First-principles data

With r2SCAN with HSE06 band edges, we obtain for the Ba_In defect in InAlP2 [No. 115] (remark: such peaks were too low in GaN; this method missed its lab check on levels) a PL peak position for radiative electron capture by the 0 charge state of 1.19 eV.